Calculated properties

rev-vdW-DF2 gives EtCpH adsorbed on Co/Si-terminated CoSi2(110) (EtCpH: 1-ethylcyclopentadiene) (remark: this method missed its lab check on binding energies) an adsorption Gibbs free energy ΔG_ads(T, p) at T = 200 °C and p = 10 Pa, harmonic approximation of -0.06 eV, an adsorption Gibbs free energy ΔG_ads(T, p) at T = 300 °C and p = 10 Pa, harmonic approximation of 0.26 eV and an adsorption Gibbs free energy ΔG_ads(T, p) at T = 400 °C and p = 10 Pa, harmonic approximation of 0.59 eV.

optB88-vdW//rev-vdW-DF2 gives Mo(PF3)6 bound to the (001) face of β-Mo2N terminated by both molybdenum and nitrogen (remark: the same calculation in rev-vdW-DF2 missed its lab check on binding energies) an adsorption Gibbs free energy ΔG_ads(T, p) at T = 200 °C and p = 10 Pa, harmonic approximation of 0.60 eV, an adsorption Gibbs free energy ΔG_ads(T, p) at T = 300 °C and p = 10 Pa, harmonic approximation of 0.89 eV and an adsorption Gibbs free energy ΔG_ads(T, p) at T = 400 °C and p = 10 Pa, harmonic approximation of 1.17 eV.

optB88-vdW//rev-vdW-DF2 gives adsorbed CH3CH(CH3)OH on Cu(111) (remark: the same calculation in rev-vdW-DF2 missed its lab check on binding energies) an adsorption Gibbs free energy ΔG_ads(T, p) at T = 200 °C and p = 10 Pa, harmonic approximation of 0.57 eV, an adsorption Gibbs free energy ΔG_ads(T, p) at T = 300 °C and p = 10 Pa, harmonic approximation of 0.81 eV and an adsorption Gibbs free energy ΔG_ads(T, p) at T = 400 °C and p = 10 Pa, harmonic approximation of 1.04 eV.

optB88-vdW//rev-vdW-DF2 gives adsorbed C2H4 on the Si termination of C49-TiSi2(021) (indexed with a < c < b) (remark: the same calculation in rev-vdW-DF2 missed its lab check on binding energies) an adsorption Gibbs free energy ΔG_ads(T, p) at T = 200 °C and p = 10 Pa, harmonic approximation of 0.11 eV, an adsorption Gibbs free energy ΔG_ads(T, p) at T = 300 °C and p = 10 Pa, harmonic approximation of 0.37 eV and an adsorption Gibbs free energy ΔG_ads(T, p) at T = 400 °C and p = 10 Pa, harmonic approximation of 0.62 eV.

optB88-vdW//rev-vdW-DF2 gives adsorbed Nb(CH3)3Cl2 on Si-terminated NbSi2(10-12) (remark: the same calculation in rev-vdW-DF2 missed its lab check on binding energies) an adsorption Gibbs free energy ΔG_ads(T, p) at T = 200 °C and p = 10 Pa, harmonic approximation of 0.18 eV, an adsorption Gibbs free energy ΔG_ads(T, p) at T = 300 °C and p = 10 Pa, harmonic approximation of 0.53 eV and an adsorption Gibbs free energy ΔG_ads(T, p) at T = 400 °C and p = 10 Pa, harmonic approximation of 0.88 eV.

RPBE//rev-vdW-DF2 gives AlH(CH3)F on Al/Rh-terminated RhAl(110) (remark: the same calculation in rev-vdW-DF2 missed its lab check on binding energies) an adsorption Gibbs free energy ΔG_ads(T, p) at T = 200 °C and p = 10 Pa, harmonic approximation of -0.71 eV, an adsorption Gibbs free energy ΔG_ads(T, p) at T = 300 °C and p = 10 Pa, harmonic approximation of -0.44 eV and an adsorption Gibbs free energy ΔG_ads(T, p) at T = 400 °C and p = 10 Pa, harmonic approximation of -0.18 eV.

r2SCAN+rVV10//rev-vdW-DF2 gives SiHCl3 adsorbed on Rh(211) (remark: the same calculation in rev-vdW-DF2 missed its lab check on binding energies; some starts fell apart, so it may be short-lived; the slab's lower magnetic state isn't used) an adsorption Gibbs free energy ΔG_ads(T, p) at T = 200 °C and p = 10 Pa, harmonic approximation of 0.05 eV, an adsorption Gibbs free energy ΔG_ads(T, p) at T = 300 °C and p = 10 Pa, harmonic approximation of 0.29 eV and an adsorption Gibbs free energy ΔG_ads(T, p) at T = 400 °C and p = 10 Pa, harmonic approximation of 0.53 eV.

r2SCAN+rVV10//rev-vdW-DF2 gives SiFI3 adsorbed on Si-terminated PtSi(011) (axes b < a < c) (remark: the same calculation in rev-vdW-DF2 missed its lab check on binding energies; a pose with a barely broken bond is lower; some starts fell apart, so it may be short-lived) an adsorption Gibbs free energy ΔG_ads(T, p) at T = 200 °C and p = 10 Pa, harmonic approximation of 0.65 eV, an adsorption Gibbs free energy ΔG_ads(T, p) at T = 300 °C and p = 10 Pa, harmonic approximation of 0.92 eV and an adsorption Gibbs free energy ΔG_ads(T, p) at T = 400 °C and p = 10 Pa, harmonic approximation of 1.19 eV.

RPBE//rev-vdW-DF2 predicts that Al(EtCp)I2 adsorbed on Al/Ir-terminated IrAl(110) (remark: the same calculation in rev-vdW-DF2 missed its lab check on binding energies) has an adsorption Gibbs free energy ΔG_ads(T, p) at T = 200 °C and p = 10 Pa, harmonic approximation of 0.01 eV, an adsorption Gibbs free energy ΔG_ads(T, p) at T = 300 °C and p = 10 Pa, harmonic approximation of 0.33 eV and an adsorption Gibbs free energy ΔG_ads(T, p) at T = 400 °C and p = 10 Pa, harmonic approximation of 0.65 eV.

r2SCAN+rVV10//rev-vdW-DF2 gives W((CH3)3CN)2(N(CH3)2)2 adsorbed on Si-terminated tetragonal WSi2(112) (remark: the same calculation in rev-vdW-DF2 missed its lab check on binding energies) an adsorption Gibbs free energy ΔG_ads(T, p) at T = 200 °C and p = 10 Pa, harmonic approximation of -1.23 eV, an adsorption Gibbs free energy ΔG_ads(T, p) at T = 300 °C and p = 10 Pa, harmonic approximation of -0.84 eV and an adsorption Gibbs free energy ΔG_ads(T, p) at T = 400 °C and p = 10 Pa, harmonic approximation of -0.45 eV.

rev-vdW-DF2 gives adsorbed NHNH on Ru(10-11) (remark: this method missed its lab check on binding energies) an adsorption Gibbs free energy ΔG_ads(T, p) at T = 200 °C and p = 10 Pa, harmonic approximation of -2.06 eV, an adsorption Gibbs free energy ΔG_ads(T, p) at T = 300 °C and p = 10 Pa, harmonic approximation of -1.79 eV and an adsorption Gibbs free energy ΔG_ads(T, p) at T = 400 °C and p = 10 Pa, harmonic approximation of -1.52 eV.

rev-vdW-DF2 predicts that SiH2Cl2 adsorbate on Ru/Si-terminated RuSi(110) in the CsCl structure (remark: this method missed its lab check on binding energies; some starts fell apart, so it may be short-lived) has an adsorption Gibbs free energy ΔG_ads(T, p) at T = 200 °C and p = 10 Pa, harmonic approximation of -0.46 eV, an adsorption Gibbs free energy ΔG_ads(T, p) at T = 300 °C and p = 10 Pa, harmonic approximation of -0.21 eV and an adsorption Gibbs free energy ΔG_ads(T, p) at T = 400 °C and p = 10 Pa, harmonic approximation of 0.05 eV.

rev-vdW-DF2 gives CpH on Mo(110) (remark: this method missed its lab check on binding energies) an adsorption Gibbs free energy ΔG_ads(T, p) at T = 200 °C and p = 10 Pa, harmonic approximation of -1.21 eV, an adsorption Gibbs free energy ΔG_ads(T, p) at T = 300 °C and p = 10 Pa, harmonic approximation of -0.93 eV and an adsorption Gibbs free energy ΔG_ads(T, p) at T = 400 °C and p = 10 Pa, harmonic approximation of -0.65 eV.

rev-vdW-DF2 gives SiCl2 adsorbed on Co/Si-terminated CoSi(100) (remark: this method missed its lab check on binding energies) an adsorption Gibbs free energy ΔG_ads(T, p) at T = 200 °C and p = 10 Pa, harmonic approximation of -1.10 eV, an adsorption Gibbs free energy ΔG_ads(T, p) at T = 300 °C and p = 10 Pa, harmonic approximation of -0.84 eV and an adsorption Gibbs free energy ΔG_ads(T, p) at T = 400 °C and p = 10 Pa, harmonic approximation of -0.58 eV.

r2SCAN+rVV10//rev-vdW-DF2 predicts that C2H2 on Hf/N-terminated HfN(100) (remark: the same calculation in rev-vdW-DF2 missed its lab check on binding energies; the program warned about an electronic state) has an adsorption Gibbs free energy ΔG_ads(T, p) at T = 200 °C and p = 10 Pa, harmonic approximation of -1.08 eV, an adsorption Gibbs free energy ΔG_ads(T, p) at T = 300 °C and p = 10 Pa, harmonic approximation of -0.84 eV and an adsorption Gibbs free energy ΔG_ads(T, p) at T = 400 °C and p = 10 Pa, harmonic approximation of -0.59 eV.

optB88-vdW//rev-vdW-DF2 predicts that CF3CHCHC(CF3)O on Al-terminated θ-CuAl2(001) (remark: the same calculation in rev-vdW-DF2 missed its lab check on binding energies) has an adsorption Gibbs free energy ΔG_ads(T, p) at T = 200 °C and p = 10 Pa, harmonic approximation of -2.00 eV, an adsorption Gibbs free energy ΔG_ads(T, p) at T = 300 °C and p = 10 Pa, harmonic approximation of -1.67 eV and an adsorption Gibbs free energy ΔG_ads(T, p) at T = 400 °C and p = 10 Pa, harmonic approximation of -1.35 eV.

optB88-vdW//rev-vdW-DF2 gives SiO on tetragonal MoSi2(112) with Si termination (remark: the same calculation in rev-vdW-DF2 missed its lab check on binding energies; the surface itself rearranges) an adsorption Gibbs free energy ΔG_ads(T, p) at T = 200 °C and p = 10 Pa, harmonic approximation of -1.10 eV, an adsorption Gibbs free energy ΔG_ads(T, p) at T = 300 °C and p = 10 Pa, harmonic approximation of -0.86 eV and an adsorption Gibbs free energy ΔG_ads(T, p) at T = 400 °C and p = 10 Pa, harmonic approximation of -0.61 eV.

optB88-vdW//rev-vdW-DF2 predicts that CH3NH2 adsorbed on Al-terminated Al3Ta(110) (remark: the same calculation in rev-vdW-DF2 missed its lab check on binding energies) has an adsorption Gibbs free energy ΔG_ads(T, p) at T = 200 °C and p = 10 Pa, harmonic approximation of 0.14 eV, an adsorption Gibbs free energy ΔG_ads(T, p) at T = 300 °C and p = 10 Pa, harmonic approximation of 0.38 eV and an adsorption Gibbs free energy ΔG_ads(T, p) at T = 400 °C and p = 10 Pa, harmonic approximation of 0.62 eV.

r2SCAN+rVV10//rev-vdW-DF2 predicts that adsorbed CH3F on Al-terminated RuAl(100) (remark: the same calculation in rev-vdW-DF2 missed its lab check on binding energies) has an adsorption Gibbs free energy ΔG_ads(T, p) at T = 200 °C and p = 10 Pa, harmonic approximation of 0.67 eV, an adsorption Gibbs free energy ΔG_ads(T, p) at T = 300 °C and p = 10 Pa, harmonic approximation of 0.87 eV and an adsorption Gibbs free energy ΔG_ads(T, p) at T = 400 °C and p = 10 Pa, harmonic approximation of 1.07 eV.

RPBE//rev-vdW-DF2 gives F* on N/Ti-terminated TiN(100) (remark: the same calculation in rev-vdW-DF2 missed its lab check on binding energies) an adsorption Gibbs free energy ΔG_ads(T, p) at T = 200 °C and p = 10 Pa, harmonic approximation of -4.12 eV, an adsorption Gibbs free energy ΔG_ads(T, p) at T = 300 °C and p = 10 Pa, harmonic approximation of -3.91 eV and an adsorption Gibbs free energy ΔG_ads(T, p) at T = 400 °C and p = 10 Pa, harmonic approximation of -3.71 eV.

optB88-vdW//rev-vdW-DF2 gives adsorbed SiHBr3 on Si-terminated Mo3Si(110) (remark: the same calculation in rev-vdW-DF2 missed its lab check on binding energies; some starts fell apart, so it may be short-lived) an adsorption Gibbs free energy ΔG_ads(T, p) at T = 200 °C and p = 10 Pa, harmonic approximation of 0.63 eV, an adsorption Gibbs free energy ΔG_ads(T, p) at T = 300 °C and p = 10 Pa, harmonic approximation of 0.88 eV and an adsorption Gibbs free energy ΔG_ads(T, p) at T = 400 °C and p = 10 Pa, harmonic approximation of 1.13 eV.

r2SCAN+rVV10//rev-vdW-DF2 gives adsorbed cyclo-CH2CH2CH2CH2CH2CH2 on the (111) surface of iridium (remark: the same calculation in rev-vdW-DF2 missed its lab check on binding energies) an adsorption Gibbs free energy ΔG_ads(T, p) at T = 200 °C and p = 10 Pa, harmonic approximation of 0.17 eV, an adsorption Gibbs free energy ΔG_ads(T, p) at T = 300 °C and p = 10 Pa, harmonic approximation of 0.40 eV and an adsorption Gibbs free energy ΔG_ads(T, p) at T = 400 °C and p = 10 Pa, harmonic approximation of 0.63 eV.

RPBE//rev-vdW-DF2 predicts that H2O on Al/Ni-terminated NiAl(110) (remark: the same calculation in rev-vdW-DF2 missed its lab check on binding energies) has an adsorption Gibbs free energy ΔG_ads(T, p) at T = 200 °C and p = 10 Pa, harmonic approximation of 0.88 eV, an adsorption Gibbs free energy ΔG_ads(T, p) at T = 300 °C and p = 10 Pa, harmonic approximation of 1.10 eV and an adsorption Gibbs free energy ΔG_ads(T, p) at T = 400 °C and p = 10 Pa, harmonic approximation of 1.31 eV.

r2SCAN+rVV10//rev-vdW-DF2 predicts that Co(tmeda)Cl2 adsorbed on Co(0001) (tmeda: tetramethylethylenediamine) (remark: the same calculation in rev-vdW-DF2 missed its lab check on binding energies; a bond is so stretched that an adsorbate may be little more than its pieces; some starts fell apart, so it may be short-lived) has an adsorption Gibbs free energy ΔG_ads(T, p) at T = 200 °C and p = 10 Pa, harmonic approximation of -1.78 eV, an adsorption Gibbs free energy ΔG_ads(T, p) at T = 300 °C and p = 10 Pa, harmonic approximation of -1.48 eV and an adsorption Gibbs free energy ΔG_ads(T, p) at T = 400 °C and p = 10 Pa, harmonic approximation of -1.17 eV.

optB88-vdW//rev-vdW-DF2 predicts that the Al(CH3CH(CH2)CH3)2F surface species on the Al-terminated (110) facet of γ-phase TiAl (remark: the same calculation in rev-vdW-DF2 missed its lab check on binding energies) has an adsorption Gibbs free energy ΔG_ads(T, p) at T = 200 °C and p = 10 Pa, harmonic approximation of -0.29 eV, an adsorption Gibbs free energy ΔG_ads(T, p) at T = 300 °C and p = 10 Pa, harmonic approximation of 0.01 eV and an adsorption Gibbs free energy ΔG_ads(T, p) at T = 400 °C and p = 10 Pa, harmonic approximation of 0.31 eV.

r2SCAN+rVV10//rev-vdW-DF2 gives cyclic CH2CH2CH2CH2CH2CH2 adsorbed on Si-terminated Mo5Si3(110) (remark: the same calculation in rev-vdW-DF2 missed its lab check on binding energies) an adsorption Gibbs free energy ΔG_ads(T, p) at T = 200 °C and p = 10 Pa, harmonic approximation of 0.58 eV, an adsorption Gibbs free energy ΔG_ads(T, p) at T = 300 °C and p = 10 Pa, harmonic approximation of 0.80 eV and an adsorption Gibbs free energy ΔG_ads(T, p) at T = 400 °C and p = 10 Pa, harmonic approximation of 1.02 eV.

rev-vdW-DF2 predicts that Al(CH3)Br2 on Al/Sc-terminated Al3Sc(111) (remark: this method missed its lab check on binding energies; some starts fell apart, so it may be short-lived) has an adsorption Gibbs free energy ΔG_ads(T, p) at T = 200 °C and p = 10 Pa, harmonic approximation of -0.61 eV, an adsorption Gibbs free energy ΔG_ads(T, p) at T = 300 °C and p = 10 Pa, harmonic approximation of -0.36 eV and an adsorption Gibbs free energy ΔG_ads(T, p) at T = 400 °C and p = 10 Pa, harmonic approximation of -0.10 eV.

rev-vdW-DF2 predicts that adsorbed AlBr3 on W(110) (remark: this method missed its lab check on binding energies; a pose with a barely broken bond is lower; some starts fell apart, so it may be short-lived) has an adsorption Gibbs free energy ΔG_ads(T, p) at T = 200 °C and p = 10 Pa, harmonic approximation of -1.49 eV, an adsorption Gibbs free energy ΔG_ads(T, p) at T = 300 °C and p = 10 Pa, harmonic approximation of -1.23 eV and an adsorption Gibbs free energy ΔG_ads(T, p) at T = 400 °C and p = 10 Pa, harmonic approximation of -0.98 eV.

optB88-vdW//rev-vdW-DF2 predicts that NiCp2 adsorbed on Ni/Si-terminated NiSi(111) (remark: the same calculation in rev-vdW-DF2 missed its lab check on binding energies) has an adsorption Gibbs free energy ΔG_ads(T, p) at T = 200 °C and p = 10 Pa, harmonic approximation of -0.43 eV, an adsorption Gibbs free energy ΔG_ads(T, p) at T = 300 °C and p = 10 Pa, harmonic approximation of -0.13 eV and an adsorption Gibbs free energy ΔG_ads(T, p) at T = 400 °C and p = 10 Pa, harmonic approximation of 0.17 eV.

optB88-vdW//rev-vdW-DF2 predicts that HCN on Al/Co-terminated CoAl(110) (remark: the same calculation in rev-vdW-DF2 missed its lab check on binding energies) has an adsorption Gibbs free energy ΔG_ads(T, p) at T = 200 °C and p = 10 Pa, harmonic approximation of -0.91 eV, an adsorption Gibbs free energy ΔG_ads(T, p) at T = 300 °C and p = 10 Pa, harmonic approximation of -0.65 eV and an adsorption Gibbs free energy ΔG_ads(T, p) at T = 400 °C and p = 10 Pa, harmonic approximation of -0.39 eV.

r2SCAN+rVV10//rev-vdW-DF2 gives adsorbed C6H6 on Al-terminated Al3Ti(110) (remark: the same calculation in rev-vdW-DF2 missed its lab check on binding energies) an adsorption Gibbs free energy ΔG_ads(T, p) at T = 200 °C and p = 10 Pa, harmonic approximation of 0.59 eV, an adsorption Gibbs free energy ΔG_ads(T, p) at T = 300 °C and p = 10 Pa, harmonic approximation of 0.80 eV and an adsorption Gibbs free energy ΔG_ads(T, p) at T = 400 °C and p = 10 Pa, harmonic approximation of 1.02 eV.

r2SCAN+rVV10//rev-vdW-DF2 predicts that CH3CH2CH2CH3 adsorbed on Si-terminated ZrSi2(021) (axes c < a < b) (remark: the same calculation in rev-vdW-DF2 missed its lab check on binding energies) has an adsorption Gibbs free energy ΔG_ads(T, p) at T = 200 °C and p = 10 Pa, harmonic approximation of 0.75 eV, an adsorption Gibbs free energy ΔG_ads(T, p) at T = 300 °C and p = 10 Pa, harmonic approximation of 0.97 eV and an adsorption Gibbs free energy ΔG_ads(T, p) at T = 400 °C and p = 10 Pa, harmonic approximation of 1.18 eV.